optB88-vdW//rev-vdW-DF2 run on reaction Ru(C2H5)Cp(CO)2* → Ru(C2H5)Cp(CO)* + CO* on Ru(10-15) precovered with 8.9 CO per nm², periodic surface cell of 1.69 square nanometres (remark: the same calculation in rev-vdW-DF2 missed its lab check on clean surfaces' barriers; any barrier to entering the layer is left out) finished: E_TS relative to the gas-phase reactant = -1.42 eV
optB86b-vdW on r2SCAN geometries run on TiSi2 (Cmcm), Ga on Si's site, the lowest of the inequivalent sites, rich limits set by the pure elements or spontaneous vacancies, ignoring other compounds (remark: not checked against measurements) finished: defect formation energy of dissolved Ga, Ti-rich chemical potentials, bulk Ga reference = -0.80 eV, defect formation energy of dissolved Ga, Si-rich chemical potentials, bulk Ga reference = 0.05 eV